Calculated properties

| Crystal | Symmetry | Theory | Remark | ΔEf [eV per atom] |
|---|---|---|---|---|
| TiHf3O8 | P-4m2 | TPSS | doubtful: it includes the strain energy of another functional's geometry | -3.39 |
| AlCu2Ti3 | P4/mmm | DFT (PBEsol) | - | -0.19 |
| SnPt2Np2 | P4/mbm | DFT (PBEsol) | - | -0.33 |
| BiCuBa | P63/mmc | WC | - | -0.53 |